{"formula": "the reaction SiH2CH3* → SiHCH3* + H* on Si-terminated Mo5Si3(110)", "xc": "rev-vdW-DF2", "remark": "the barrier may be too low, as DFT didn't follow the whole path", "length of the breaking Si-H bond in the transition state [angstrom]": 1.83, "imaginary frequency of the transition state (magnitude, rigid slab) [cm-1]": 97, "net adsorbate charge at the transition state from Bader analysis [e]": -0.07, "ZPE(TS) − ZPE(reactant state) [eV]": -0.06}
{"formula": "adsorbed HCOOH on TMS-capped α-cristobalite SiO2(101), 2.4 O-TMS/nm² and 2.4 OH/nm²", "case": "coverage 0.61 per nm², intact", "xc": "r2SCAN+rVV10", "remark": "distant slab atoms move, so it may depend on the cell's size; one of several forms of this termination; at best metastable, as a reacted form is lower in r2SCAN+rVV10", "total Bader charge summed over the adsorbate atoms, net of nuclear charge [e]": -0.02, "vacuum level shift upon adsorption [eV]": -0.08}
{"formula": "the reaction Co(tmeda)Cl* + Al(CH3)3Cl* → Co(tmeda)(CH3)Cl* + Al(CH3)2Cl* on Al/Co-terminated CoAl(110)", "case": "tmeda: tetramethylethylenediamine", "xc": "harmonic transition-state theory on optB88-vdW//rev-vdW-DF2", "remark": "the same calculation in rev-vdW-DF2 missed its lab check on barriers; a lower minimum lies just before the saddle; only an estimate, as no saddle converged", "log10(k_f/s⁻¹) at 200 °C, per site at unit coverages": 4.5, "log10(k_f/s⁻¹) at 300 °C, per site at unit coverages": 5.5, "log10(k_f/s⁻¹) at 400 °C, per site at unit coverages": 6.3}
{"formula": "bulk Ge (Fd-3m) containing Sn_Ge defects at a site fraction of 0.463% (2.0×10²⁰ cm⁻³)", "case": "periodic array of neutral dopants, at the undoped r2SCAN lattice, no spin-orbit coupling, conduction band edge taken at L", "xc": "r2SCAN meta-GGA", "remark": "not checked against measurements", "shift of the valence band maximum on doping, referenced to the host atomic cores [eV]": 0.006, "Bloch spectral weight of the VB edge [%]": 100, "atom-projected weight of Sn at the valence band edge E_V [%]": 0.7, "doping-induced conduction band edge shift (aligned at the host cores) [eV]": 0.006, "unfolded weight at the conduction band edge E_c [%]": 100, "tin character of the conduction band edge [%]": 0.4}
{"formula": "gaseous GaCl2(OCH2CF3)", "case": "name: dichloro(2,2,2-trifluoroethoxo)gallium", "xc": "ωB97X-D3(BJ)", "shortest centre–ligand Ga–Cl bond distance [angstrom]": 2.105, "longest Ga–Cl distance from the central atom to a ligand [angstrom]": 2.119, "Ga–O interatomic distance [angstrom]": 1.793, "angle subtended at Ga by two Cl atoms [degrees]": 122, "minimum bond angle θ(Cl–Ga–O) [degrees]": 118, "largest ∠Cl–Ga–O [degrees]": 119}
{"formula": "an extra Cu atom in amorphous Zn2SiO4", "case": "charge +2, Fermi level at mid-gap, mean over cells' lowest sites", "xc": "DD-PBE0 on r2SCAN geometries", "remark": "not checked against measurements; a learned potential made the glass", "solution energy relative to a free Cu atom [eV]": -3.46}
{"formula": "an isolated pair of neutral C and Ge atoms", "case": "lowest electronic state found, head-on collision, by centre-of-mass energy", "xc": "scalar-relativistic PBE0", "remark": "not checked against measurements", "apsis of the collision at 1000 eV [angstrom]": 0.3655, "apsis of the collision at 3000 eV [angstrom]": 0.2228}
{"formula": "dititanium nitride", "sg": "P42/mnm, #136", "case": "Al solute, rich limits set by the pure elements or spontaneous vacancies, ignoring other compounds", "xc": "RPBE on r2SCAN geometries", "remark": "the same calculation in r2SCAN missed its lab check", "Ti-rich equilibrium activation enthalpy of diffusion via V_Ti, with its most stable site as the zero of energy [eV]": 5.43, "activation energy for Ti-vacancy-mediated diffusion at equilibrium under N-rich conditions, referenced to the most stable site [eV]": 3.66}
{"formula": "N_O in amorphous In-Ga-Zn-O (In:Ga:Zn = 5:1:3)", "case": "at an O site originally bonded to In at 2.07 Å, Zn at 2.15 Å, In at 2.23 Å, In at 2.34 Å, Fermi level at the conduction band minimum, against ½N2 and ½O2", "xc": "HSE06 hybrid DFT", "remark": "a learned potential made the glass; not checked against measurements, and a related check on crystals missed; a single hole may be bound too weakly; one site in one model; may include the glass's own relaxation", "E_form, charge state 0 [eV]": 4.47}
{"formula": "gas-phase dissociation SiMe3(OiPr) → SiMe2(OiPr) + CH3", "xc": "r2SCAN-D4//ωB97X-D3(BJ)", "remark": "not checked against measurements", "bond dissociation energy (BDE) at 0 K [eV]": 3.65}
{"formula": "[MoOCl2(OH)2(H2O)]- (solvent: water)", "case": "octahedral, doublet", "xc": "ωB97M-V/SMD//B3LYP-D4 with 12 explicit outer waters", "total IAO charge on the outer water molecules [e]": -0.12}
{"formula": "transition state of the gas-phase ligand exchange Ru(C2H5)Cp(CO)2 + AlCl3 → RuCpCl(CO)2 + Al(C2H5)Cl2", "case": "singlet path", "xc": "ωB97X-D3(BJ)", "breaking Ru–C bond length [angstrom]": 3.19, "Mayer bond order of the breaking Ru–C bond": 0.07, "breaking Al–Cl bond length [angstrom]": 2.21, "Mayer bond order of the breaking Al–Cl bond": 0.80, "r_Ru–Cl (forming bond) [angstrom]": 3.09, "Mayer bond order of the incipient Ru···Cl bond": 0.22}
{"formula": "oxygen adatom on graphene", "xc": "transition-state theory on rev-vdW-DF2 with r2SCAN+rVV10's prefactor", "remark": "the same calculation in r2SCAN+rVV10 missed its lab check on barriers", "jump rate per path along the easiest diffusion direction at 25 °C [s⁻¹]": 94, "jump rate per path along the easiest diffusion direction at 100 °C [s⁻¹]": 21000, "jump rate per path along the easiest diffusion direction at 250 °C [s⁻¹]": 1e+07, "jump rate per path along the easiest diffusion direction at 400 °C [s⁻¹]": 3.2e+08}
{"formula": "gaseous Zr(allyl)Cl3⁺", "case": "doublet, cation of: (allyl)trichlorozirconium", "xc": "ωB97X-D3(BJ)", "shortest centre–ligand Zr–C bond distance [angstrom]": 2.556, "longest Zr–C distance from the central atom to a ligand [angstrom]": 2.694, "Zr–Cl distance (center to ligand) [angstrom]": 2.281, "smallest Cl–Zr–Cl valence angle [degrees]": 110, "maximum Cl–Zr–Cl valence angle [degrees]": 113, "smallest Cl-Zr-allyl angle [degrees]": 103}
{"formula": "titanium carbide", "sg": "Fm-3m, #225", "case": "hydrogen atoms randomly occupying carbon lattice sites, 2.9 per 100 lattice sites, or 6% of the C sites", "xc": "r2SCAN on PBEsol geometries", "g(E_F), electronic density of states per atom at the Fermi level [states/(eV atom)]": 0.18}
{"formula": "orthorhombic Hf0.5Zr0.5O2 between TiN(111) electrodes with 5.6 more O per nm²", "case": "model's 5 O atoms bonded to three Ti and one Hf in the orthorhombic Hf0.5Zr0.5O2 in a stack", "xc": "PBEsol on r2SCAN geometries", "remark": "atoms' shifts narrowly missed their lab check; one small model of the interface; the oxide has a head-to-head domain wall; the shift's zero is unsure by a few tenths of an eV", "mean initial-state O 1s binding-energy shift (relative to the mean line 3 to 5.5 Å from the metal in the orthorhombic Hf0.5Zr0.5O2) [eV]": 0.08, "lowest initial-state O 1s binding-energy shift (relative to the mean line 3 to 5.5 Å from the metal in the orthorhombic Hf0.5Zr0.5O2) [eV]": 0.02, "highest initial-state O 1s binding-energy shift (relative to the mean line 3 to 5.5 Å from the metal in the orthorhombic Hf0.5Zr0.5O2) [eV]": 0.30}